Computed values

Q: What does DFT-r2SCAN give for Ba2ScGaS5 [Ima2]?
A: The net magnetization is 0.00 Bohr magnetons per atom.

Q: What does DFT-r2SCAN give for orthorhombic FeSbO<sub>3</sub> [#54]?
A: The net magnetization is 0.00 Bohr magnetons per atom.

Q: What does DFT-r2SCAN give for orthorhombic K<sub>2</sub>C<sub>2</sub> [#62]?
A: The net magnetization is 0.00 Bohr magnetons per atom.

Task: estimate the DFT-r2SCAN result for TmHf4Ni5 [Cmmm] (remark: 4f moments left out).
Answer: net magnetization 0.00 Bohr magnetons per atom